Simulation summary

crystal, symmetry, case, measured, functional, remark, electron affinity [eV]
ZnBi2O4 (zinc bismuth oxide), C2/m, "(010)-oriented surface, 6.8 Å film", -, r2SCAN, -, 3.0
GaAlNAs(100) slab, Pmn21, 13.9 Å film, -, PBEsol, -, 4.2
Tl2HfSe3 (thallium hafnium selenide), P21/m, "(010)-oriented surface, 7.9 Å film", -, BLYP, -, 3.2
MgHgZnS3 (magnesium mercury zinc sulfide), Imm2, "(100)-oriented surface, 7.9 Å film", -, HSE12s, -, 3.9
ZnSe (zinc selenide), R3m, "(11-20)-oriented surface, 4.0 Å film", ZnSe (F-43m): electron affinity 4.09 eV (300 K), LDA, -, 3.3
AsSe2, C2/m, "2D sheet, 1 layer", -, optB88-vdW, -, 4.3
Cd2SnSiP4, I-4, "(100) surface, 5.8 Å film", -, LDA, -, 4.1
MgCdZn4O6, C2/m, "(100) surface, 13.0 Å film", -, HLE16, -, 4.5
SrHI (strontium hydride iodide), -, 2D sheet, -, PBEsol, -, 2.6
HfTiS4, P21, "(001) surface, 12.2 Å film", -, HSE06, -, 4.4
NaLiZnSe2 (sodium lithium zinc selenide), C2/m, "(010)-oriented surface, 4.0 Å film", -, r2SCAN, -, 2.4
ScSH, P-6m2, "(11-20) surface, 3.5 Å film", -, TASK, -, 5.2
ZrSe2I2, -, "substitutional As impurity at the Se site (As_Se) (site 1 of 2) in a sheet, 1 in 12", -, HSE06, -, 4.8
GaAlAsSb, Pmc21, "(010) surface, 7.2 Å film", -, HSE06, -, 3.9
ordered Cd0.75Hg0.25Te(11-20) slab, P3m1, 11.5 Å film, -, r2SCAN, -, 4.0
TaVMo2O11, R3m, "sheet, 1 layer", -, rev-vdW-DF2, doubtful, 7.5